Simulation summary

[r2SCAN+rVV10] Rb4La3YS8 [R-3m], temperature: 300 K: phonon frequency below which 50% of the heat is carried = 44 cm^-1, phonon frequency below which 90% of the heat is carried = 95 cm^-1
[r2SCAN+U] Mg2NiO3 [P-3m1]: rms displacement of Mg along c at 298 K = 0.064 Å, rms displacement of Mg perpendicular to c at 298 K = 0.063 Å, rms displacement of Ni along c at 298 K = 0.058 Å, rms displacement of Ni perpendicular to c at 298 K = 0.059 Å, rms displacement of O along c at 298 K = 0.064 Å, rms displacement of O perpendicular to c at 298 K = 0.064 Å